Calculated properties

Compound & Symmetry & Functional & Remark & Result \\
\hline
CsK3 & P4/mmm & PBEsol & - & density of states within about 0.4 eV of the Fermi level 0.887 states/eV per atom \\
HfPtSi$_{2}$ & Pmn2$_{1}$ & AM05 & doubtful: it includes the strain energy of another functional's geometry & formation energy -0.73 eV/atom \\